First-principles data

Q: What does r²SCAN give for tantalum cobalt phosphide (Ta$_{4}$CoP) in No. 97?
A: The a-axis lattice constant is 6.112 angstrom and the c-axis lattice parameter is 4.929 angstrom.

Q: What does PBEsol give for a neutral vacancy on the K sublattice (V$_{K}$) in potassium indium hydride (KInH) in No. 166 (24-atom simulation cell) (remark: doubtful: the moment doesn't fit the electron count, so bands are partly filled on this k-mesh)?
A: The cell spin magnetic moment is 0.555 μ_B and the highest spin magnetic moment among all atomic sites is 0.040 μ_B.

Task: estimate the PET-MAD-S 1.6 (machine-learned potential) result for Rb$_{3}$TlTa$_{2}$S$_{2}$Br$_{10}$ in No. 25.
Answer: volume 31.9 A^3/atom

Task: estimate the BEEF-vdW result for Cs2ThI6 in Fm-3m.
Answer: volume 53.9 A^3/atom

Task: estimate the PBEsol result for a neutral Pt vacancy (next to 1 Nb and 11 Pt) in NbPt8 in I4/mmm (27-atom cell, Pt-rich).
Answer: formation enthalpy 1.70 eV

Task: estimate the PBEsol+DMFT result for the (110) surface plane of intermetallic Ir$_{4}$Co in No. 87 (film thickness 4.2 Å).
Answer: maximum dynamically screened moment of a d shell in the paramagnetic state 0.645 μ_B, instantaneous d-shell moment (maximum over sites) 1.601 μ_B and quasi-particle mass in units of the bare band mass 1.279

Task: estimate the r2SCAN+rVV10 result for the (110) surface plane of Cs$_{2}$RbAsF$_{6}$ in No. 225 (film thickness 10.0 Å).
Answer: calculated band gap 3.96 eV

Q: What does PBEsol give for a neutral vacancy on the Ga sublattice (V$_{Ga}$) in intermetallic Mg$_{4}$RhGa in No. 140 (24-atom simulation cell)?
A: The DOS near E$_{F}$ (about ±0.4 eV) is 0.422 states/eV per atom.

Task: estimate the r2SCAN+rVV10 result for a neutral Al vacancy in Ga5AlN6 in Pmm2 (48-atom cell, from the pure elements).
Answer: formation enthalpy 9.47 eV

Task: estimate the r²SCAN result for strontium cobalt ruthenium germanide (SrCoRuGe$_{2}$) in No. 119.
Answer: a-axis lattice constant 4.152 angstrom and c-axis lattice parameter 10.67 angstrom

Task: estimate the rev-vdW-DF2 result for As substituting for Ge (As$_{Ge}$) (5-fold site) in lanthanum ruthenium germanide (LaRuGe$_{3}$) in No. 107 (1 of 15 replaced).
Answer: DOS near E$_{F}$ (about ±0.4 eV) 0.385 states/eV per atom

Q: What does r²SCAN give for Al substituting for Zn (Al$_{Zn}$) (site 1 of 3) in ordered Mg$_{0.5}$Zn$_{0.5}$S$_{0.5}$Se$_{0.5}$ in No. 8 (1 of 9 replaced)?
A: The a-axis lattice constant is 14.74 angstrom, the unit-cell edge length b is 4.063 angstrom, the c-axis lattice parameter is 9.527 angstrom, the doped-site bond distance d$_{avg}$, averaged over the 4 nearest neighbours is 2.389 angstrom and the volume change per atom is 0.930 %.